vdW-DF2 run on Ti2MoCu(110) slab [P4/mmm], 8.9 Å film finished: work function = 4.69 eV
DFT (r2SCAN) run on Ru2CuO6(100) slab [P42/mnm], 9.0 Å film finished: mean distance to the nearest neighbour = 1.868 Å, distance between the film's outermost nuclei = 9.048 Å, shortest distance between two atoms = 1.745 Å